CoNiAs₂ (cobalt nickel arsenide) (P3̄m1, No. 164) (-2.4% uniaxial strain along [11-20]) was studied in vdW-DF2, where its density of states within about 0.2 eV of the Fermi level equals 0.846 states/eV per atom, its mean Fermi velocity equals 3.720 10⁵ m/s, its energy relative to the unstrained cell equals 3.088 meV/atom and its uniaxial stress, positive in tension equals -2.554 GPa.
Cu₆SnMoS₈ (copper tin molybdenum sulfide) (Pm, No. 6) was studied in DFT-PBEsol, where its formation energy equals -0.38 eV per atom.
HfSiC₂ (P6₃mc, No. 186) (+1.6% biaxial strain in the (0001) plane) was studied in mBJ, where its calculated band gap equals 1.94 eV.
Sn₂Pb₅Si (tin lead silicide) (P3m1, No. 156) was studied in DFT-PBEsol, where its density of states within about 0.2 eV of the Fermi level equals 0.310 states/eV per atom.
Within HSE06@PBE, InGa3Al2N6 (Cm) (+3% biaxial strain in the (001) plane) is found to have a calculated band gap of 3.04 eV.
Within vdW-DF2, Ga₅P₃As₂ (R3m, No. 160) is found to have a hole mass (harmonic mean over directions) of 0.124 m_e.
Within DFT-r2SCAN, Cd₈S₃Se₅ (C2/m, No. 12) is found to have a formation energy of -0.66 eV per atom.
intermetallic TiAl (Cmmm, No. 65) (on the lattice of MoAl) was studied in rev-vdW-DF2 (remark: doubtful), where its mean Fermi velocity equals 3.508 10⁵ m/s.